Computed values

TiSi (titanium monosilicide) [Pnma], substitutional Cu on the Si site (Cu_Si) by r²SCAN + defect scattering theory (remark: not checked against measurements; only the initial slope, as a whole at.% may add far less; may not be converged with the cell's size) => Tr(Δρ0)/(3c) (c → 0) 57.4 μΩ cm per at.%, a-axis residual resistivity per atomic percent in the dilute limit 60.5 μΩ cm per at.%, residual resistivity increase per at.% of defects along [010], dilute limit 60.1 μΩ cm per at.%, Δρ0,c per at.% in the dilute limit 51.5 μΩ cm per at.%
non-crystalline In-Ga oxide of metal composition In:Ga = 1:5, Ga atom (neighbours O at 1.80, 1.83, 1.85 and 1.86 Å; nearest metal Ga at 2.80 Å; 2.16 Å from the defect) at an O vacancy (charge +2; the missing O was bonded to 4 Ga; nearest metals Ga at 2.2 Å, Ga at 2.2 Å, Ga at 2.5 Å, Ga at 2.7 Å and Ga at 3.5 Å) by DFT (r2SCAN) (remark: such values missed their lab check; a learned potential made the glass) => ⁷¹Ga quadrupole coupling constant (C_Q) -16.8 MHz, ηQ 0.54
InGaZnO4 (R3m) with F on 1.56% of the O sites (7.7×10²⁰ cm⁻³), crystal with Ga and Zn in separate layers, periodic array of neutral dopants, site beside 1 Ga and 3 Zn, at the undoped r2SCAN lattice, site symmetry 3m, no spin-orbit coupling by LAK on r²SCAN geometries (remark: not checked against measurements; another form is close in energy, and other methods may prefer it) => Fermi energy measured from the bottom of the conduction band for rigid filling of the undoped host bands with as many electrons 0.971 eV, density of states at EF with the host bands unperturbed and EF shifted to give the same electron concentration 1.5e+21 per eV per cm³
one Ta atom on free-standing monolayer 1T-PtSe2 with one Se vacancy in the upper face by HSE06+rVV10 on r²SCAN+rVV10 geometries (remark: the same calculation in r2SCAN+rVV10 missed its lab check; a lower state that displaces an atom of the sheet isn't counted; a site away from the opening is lower) => Eb at the lowest-energy site, relative to the free atom (positive = bound) 7.79 eV
clean W(110), HfCl4 adsorbed on a full inhibitor layer of 1,2-ethanedithiol (bound by ethanedithiol → C2H4* + 2 S* + H2; 2.0 per nm²), surface cell area 1.48 nm² by r²SCAN+rVV10 (remark: not checked against measurements; the inhibitors move aside, over an unknown barrier) => molecular ΔE_ads (negative for binding) -1.15 eV
As2Se3 [C2/m], interstitial B by r²SCAN+rVV10 with HSE06 band edges (remark: a lower state may be missing; this method missed its lab check on levels) => ZPL for capture of a valence-band hole (initial charge state +2) 0.57 eV, lattice relaxation energy for hole capture by the +2 charge state 0.45 eV, ⟨ħω⟩ (h⁺ capture, initial q = +2) 11 meV, lower bound on the Huang–Rhys factor S for hole capture in charge state +2 40.7, classical barrier height Eb for nonradiative h⁺ capture at q = +2 0.01 eV
clean Mo(110), reaction [C4H9S]* + AlEt3 → Et* + [C4H9S]AlEt2 (AlEt3 = triethylaluminium) at a full inhibitor layer of butanethiol (bound by BuSH → C4H9S* + ½ H2; 5.9 per nm²), less one molecule per cell,, surface cell area 1.54 nm² by r²SCAN+rVV10 (remark: not checked against measurements; a higher saddle may lie on the way; from a constrained structure, not a true saddle; the top may be a constrained point on the way into the layer) => transition-state energy relative to the separated reactants 1.51 eV
NH3* → NH2* + H* on Ir(211) by harmonic transition-state theory on optB88-vdW//rev-vdW-DF2 (remark: the same calculation in rev-vdW-DF2 missed its lab check on barriers) => log10 of the rate constant of the forward reaction in s⁻¹ at 200 °C 3.8, log10 of the rate constant of the forward reaction in s⁻¹ at 300 °C 5.3, log10 of the rate constant of the forward reaction in s⁻¹ at 400 °C 6.4, log10(k_rev/s⁻¹) at 300 °C, per site at unit coverages 0.0, log10 of the reaction probability per incident gas molecule at 300 °C 0.0